DFT results

Within HSE06-D3(BJ)//r²SCAN+rVV10 with a ωB97M-V cluster correction, the etch step (*O)2SiF2 + HF(g) + iPrOH(g) → (*O)SiF3 + *OH + CH3(CH(CH3)(OH))(g) (HF breaking the Si-O back bond, with iPrOH as the proton's relay; once the site has reacted with 1 HF) on amorphous SiO2 surface bearing 4.1 OH per square nanometer (Si site with initial bond lengths Si-F 1.57, 1.58 Å and Si-O 1.60, 1.61 Å, breaking the 1.61 Å bond, 1.45 nm² cell) (remark: r2SCAN+rVV10 missed its lab check on barriers; one patch of a glass that a learned potential made; one site of one small amorphous model; the surface is metastable, as it has a lower form) is found to have an activation energy from the adsorbed state of 0.63 eV and a maximum energy increase from any state to any later state along the reaction path, counting desorption of 1.01 eV.